DFT results

[r²SCAN] amorphous InGaZnO4, O atom (bonded to 1 In, 1 Ga and 2 Zn; 3.21 Å from the defect) at an O vacancy (charge 0; the missing O was bonded to 2 Ga and 2 Zn; nearest metals Ga at 1.4 Å, Zn at 1.6 Å, Zn at 2.3 Å, Ga at 2.4 Å and Zn at 3.5 Å) (remark: not checked against measurements; a learned potential made the glass; with the core hole its sign may differ): O 1s binding energy shift in the initial-state approximation, relative to the O mean in the pristine film = 0.35 eV, O 1s BE shift (initial state only, same atom, defective minus pristine) = -0.23 eV